La$_{3}$GaO$_{6}$ in Cmc2$_{1}$, Ga$_{\mathrm{i}}$ defect by DFT-HSE06 (remark: further charges may be stable) => (1+/1-) charge transition level above the VBM 4.09 eV, (1+/1-) charge transition level below the CBM 1.39 eV, (1-/2-) charge transition level above the VBM 4.26 eV, (1-/2-) charge transition level below the CBM 1.22 eV